Q: What does TASK give for oxygen vacancy near the a-ZrO2/a-Al2O3 interface (0.6 Å into the amorphous ZrO2 from interface 1, at a site bonded to 3 Zr) (remark: one site in one model; not converged with the cell's size; the same calculation in HSE06 missed its lab check)?
A: The transition level above valence band of amorphous ZrO2 (+1/0) is 3.56 eV.